DFT results

## MnFe3 (#65)
MEAM (force field) results
bulk elastic modulus: 165 GPa

## Nb2MoCN2 (#187)
MACE-MPA-0 (machine-learned potential) results
bulk elastic modulus: 325 GPa